LDA gives Hg1 O6 Pb2 Zn1 (R3, no. 146) a Voigt–Reuss–Hill shear modulus of 46.35 GPa, a Young's modulus (Voigt–Reuss–Hill average) of 125.6 GPa, a highest Gamma-point phonon wavenumber of the calculated cell of 561.0 cm⁻¹, a mixing enthalpy with respect to R3c ZnPbO3 and R3c HgPbO3 of 12.24 meV per atom, a polycrystalline Poisson's ratio ν (Hill average) of 0.355 and a speed of sound (longitudinal, polycrystalline) of 4.549 km/s.

PET-OMAD-S (machine-learned potential) predicts that AlIn5N6 (R3) has a Voigt–Reuss–Hill shear modulus of 60.35 GPa, a Young's modulus (Voigt–Reuss–Hill average) of 158.3 GPa, a single-crystal elastic constant C11 of 227.2 GPa, a single-crystal elastic constant C12 of 109.3 GPa, a single-crystal elastic constant C13 of 84.39 GPa and a single-crystal elastic constant C33 of 246.9 GPa.

SevenNet-0 (machine-learned potential) gives In2 O8 Sb1 W1 (Cmmm, no. 65) a Voigt–Reuss–Hill shear modulus of 68.04 GPa, a Young's modulus (Voigt–Reuss–Hill average) of 180.9 GPa, a polycrystalline Poisson's ratio ν (Hill average) of 0.330, a speed of sound (longitudinal, polycrystalline) of 6.093 km/s, a transverse wave speed cT in a polycrystalline solid of 3.072 km/s and a Debye temperature (elastic) of 439.2 K.

PET-OMAD-S (machine-learned potential) predicts that Nb2 Ta1 Ti1 (F-43m, no. 216) has a Voigt–Reuss–Hill shear modulus of 21.11 GPa, a Young's modulus (Voigt–Reuss–Hill average) of 60.32 GPa, a single-crystal elastic constant C11 of 171.9 GPa, a single-crystal elastic constant C12 of 126.1 GPa, a single-crystal elastic constant C44 of 19.99 GPa and a polycrystalline Poisson's ratio ν (Hill average) of 0.429.

PET-MAD-S 1.6 (machine-learned potential) gives Al4 Cu1 Pt1 Zr2 (Amm2, no. 38) a Voigt–Reuss–Hill shear modulus of 70.16 GPa, a Young's modulus (Voigt–Reuss–Hill average) of 177.5 GPa, a polycrystalline Poisson's ratio ν (Hill average) of 0.265, a speed of sound (longitudinal, polycrystalline) of 5.667 km/s, a transverse wave speed cT in a polycrystalline solid of 3.204 km/s and a Debye temperature (elastic) of 415.3 K.

PET-OMAD-S (machine-learned potential) predicts that Ta4 Ti1 (R-3m, no. 166) has a Voigt–Reuss–Hill shear modulus of 25.67 GPa, a Young's modulus (Voigt–Reuss–Hill average) of 73.11 GPa, a single-crystal elastic constant C11 of 198.2 GPa, a single-crystal elastic constant C12 of 143.4 GPa, a single-crystal elastic constant C13 of 139.2 GPa and a single-crystal elastic constant C33 of 205.0 GPa.

PET-OMat-S (machine-learned potential) predicts that Y2ZnPd3 (R-3m) has a Voigt–Reuss–Hill shear modulus of 34.39 GPa, a Young's modulus (Voigt–Reuss–Hill average) of 92.49 GPa, a single-crystal elastic constant C11 of 162.2 GPa, a single-crystal elastic constant C12 of 58.10 GPa, a single-crystal elastic constant C13 of 71.17 GPa and a single-crystal elastic constant C33 of 168.8 GPa.

PBEsol gives Cs4SSe (P4/mmm) a Voigt–Reuss–Hill shear modulus of 5.96 GPa, a Young's modulus (Voigt–Reuss–Hill average) of 15.77 GPa, a single-crystal elastic constant C11 of 22.23 GPa, a single-crystal elastic constant C12 of 12.48 GPa and a single-crystal elastic constant C13 of 9.44 GPa.

r2SCAN predicts that Pt4NiAu (P4/mmm) (remark: doubtful) has a Voigt–Reuss–Hill shear modulus of 66.10 GPa, a Young's modulus (Voigt–Reuss–Hill average) of 181.2 GPa, a single-crystal elastic constant C11 of 366.9 GPa, a single-crystal elastic constant C12 of 155.9 GPa, a single-crystal elastic constant C13 of 196.0 GPa and a single-crystal elastic constant C33 of 283.4 GPa.

PBEsol gives Hg1 La1 O1 P1 (P4/nmm, no. 129) a Voigt–Reuss–Hill shear modulus of 32.31 GPa, a Young's modulus (Voigt–Reuss–Hill average) of 84.86 GPa, a single-crystal elastic constant C11 of 168.0 GPa, a single-crystal elastic constant C12 of 47.54 GPa and a single-crystal elastic constant C13 of 49.38 GPa.

SevenNet-0+D3(BJ) (machine-learned potential) gives BiSbV2O8 (P2) a Voigt–Reuss–Hill shear modulus of 16.89 GPa, a Young's modulus (Voigt–Reuss–Hill average) of 40.97 GPa, a highest Gamma-point phonon wavenumber of the calculated cell of 829.9 cm⁻¹, a mixing enthalpy with respect to C2 BiVO4 and C2 SbVO4 of 2.358 meV per atom, a polycrystalline Poisson's ratio ν (Hill average) of 0.213 and a speed of sound (longitudinal, polycrystalline) of 3.034 km/s.

SevenNet-l3i5 (machine-learned potential) predicts that Al2 O1 Y6 (Fm-3m, no. 225) has a Voigt–Reuss–Hill shear modulus of 19.57 GPa, a Young's modulus (Voigt–Reuss–Hill average) of 52.66 GPa, a single-crystal elastic constant C11 of 71.77 GPa, a single-crystal elastic constant C12 of 49.17 GPa, a single-crystal elastic constant C44 of 28.28 GPa and a polycrystalline Poisson's ratio ν (Hill average) of 0.345.

PET-OMAD-S (machine-learned potential) predicts that Y2InGa (Amm2) has a Voigt–Reuss–Hill shear modulus of 32.86 GPa, a Young's modulus (Voigt–Reuss–Hill average) of 83.92 GPa, a polycrystalline Poisson's ratio ν (Hill average) of 0.277, a speed of sound (longitudinal, polycrystalline) of 4.217 km/s, a transverse wave speed cT in a polycrystalline solid of 2.342 km/s and a Debye temperature (elastic) of 265.2 K.

PET-OMat-S (machine-learned potential) gives Ti3ZnC (Pm-3m) a Voigt–Reuss–Hill shear modulus of 104.8 GPa, a Young's modulus (Voigt–Reuss–Hill average) of 253.0 GPa, a single-crystal elastic constant C11 of 322.3 GPa, a single-crystal elastic constant C12 of 55.02 GPa, a single-crystal elastic constant C44 of 88.99 GPa and a polycrystalline Poisson's ratio ν (Hill average) of 0.207.

PBEsol predicts that La1 O2 (C2/m, no. 12) has a Voigt–Reuss–Hill shear modulus of 54.50 GPa, a Young's modulus (Voigt–Reuss–Hill average) of 143.6 GPa, a polycrystalline Poisson's ratio ν (Hill average) of 0.318, a speed of sound (longitudinal, polycrystalline) of 5.698 km/s and a transverse wave speed cT in a polycrystalline solid of 2.946 km/s.

PBEsol predicts that In2 N3 Sc1 (P3m1, no. 156) has a Voigt–Reuss–Hill shear modulus of 48.24 GPa, a Young's modulus (Voigt–Reuss–Hill average) of 129.8 GPa, a single-crystal elastic constant C11 of 228.8 GPa, a single-crystal elastic constant C12 of 109.6 GPa and a single-crystal elastic constant C13 of 86.98 GPa.

PBEsol predicts that antiperovskite Ti3InN has a Voigt–Reuss–Hill shear modulus of 33.14 GPa, a Young's modulus (Voigt–Reuss–Hill average) of 93.27 GPa, a single-crystal elastic constant C11 of 193.1 GPa, a single-crystal elastic constant C12 of 154.6 GPa, a single-crystal elastic constant C44 of 47.73 GPa and a polycrystalline Poisson's ratio ν (Hill average) of 0.407.

PET-OMAD-S (machine-learned potential) gives Ba1 Hg3 La2 (P4/mmm, no. 123) a Voigt–Reuss–Hill shear modulus of 12.30 GPa, a Young's modulus (Voigt–Reuss–Hill average) of 33.74 GPa, a single-crystal elastic constant C11 of 50.84 GPa, a single-crystal elastic constant C12 of 40.32 GPa, a single-crystal elastic constant C13 of 40.10 GPa and a single-crystal elastic constant C33 of 52.51 GPa.

PBEsol gives O2 Pd1 Tl2 (Cmc21, no. 36) a Voigt–Reuss–Hill shear modulus of 11.57 GPa, a Young's modulus (Voigt–Reuss–Hill average) of 30.65 GPa, a polycrystalline Poisson's ratio ν (Hill average) of 0.324, a speed of sound (longitudinal, polycrystalline) of 2.148 km/s, a transverse wave speed cT in a polycrystalline solid of 1.095 km/s and a Debye temperature (elastic) of 137.3 K.

PET-OMAD-S (machine-learned potential) predicts that Nb1 Ni6 Ta1 (Cmmm, no. 65) has a Voigt–Reuss–Hill shear modulus of 102.9 GPa, a Young's modulus (Voigt–Reuss–Hill average) of 266.6 GPa, a highest Gamma-point phonon wavenumber of the calculated cell of 260.7 cm⁻¹, a mixing enthalpy with respect to I4/mmm TaNi3 and I4/mmm NbNi3 of -0.078 meV per atom, a polycrystalline Poisson's ratio ν (Hill average) of 0.296 and a speed of sound (longitudinal, polycrystalline) of 5.701 km/s.

MACE-MPA-0 (machine-learned potential) predicts that Ni2 Re1 Ti3 (P4/mmm, no. 123) has a Voigt–Reuss–Hill shear modulus of 51.90 GPa, a Young's modulus (Voigt–Reuss–Hill average) of 139.8 GPa, a single-crystal elastic constant C11 of 256.5 GPa, a single-crystal elastic constant C12 of 141.8 GPa, a single-crystal elastic constant C13 of 109.8 GPa and a single-crystal elastic constant C33 of 174.4 GPa.

SevenNet-0 (machine-learned potential) gives Ag2 Ni1 Zn3 (P4/mmm, no. 123) a Voigt–Reuss–Hill shear modulus of 15.13 GPa, a Young's modulus (Voigt–Reuss–Hill average) of 43.23 GPa, a single-crystal elastic constant C11 of 122.5 GPa, a single-crystal elastic constant C12 of 88.98 GPa, a single-crystal elastic constant C13 of 95.09 GPa and a single-crystal elastic constant C33 of 108.5 GPa.

MACE-MPA-0 (machine-learned potential) gives Ag1 Ba2 C1 Ru1 (P4/mmm, no. 123) a Voigt–Reuss–Hill shear modulus of 20.74 GPa, a Young's modulus (Voigt–Reuss–Hill average) of 53.93 GPa, a single-crystal elastic constant C11 of 79.05 GPa, a single-crystal elastic constant C12 of 11.88 GPa, a single-crystal elastic constant C13 of 16.31 GPa and a single-crystal elastic constant C33 of 190.8 GPa.

PET-MAD-S 1.6 (machine-learned potential) gives B3 V1 (R-3m, no. 166) a Voigt–Reuss–Hill shear modulus of 198.5 GPa, a Young's modulus (Voigt–Reuss–Hill average) of 458.4 GPa, a single-crystal elastic constant C11 of 586.4 GPa, a single-crystal elastic constant C12 of 116.1 GPa, a single-crystal elastic constant C13 of 92.74 GPa and a single-crystal elastic constant C33 of 309.6 GPa.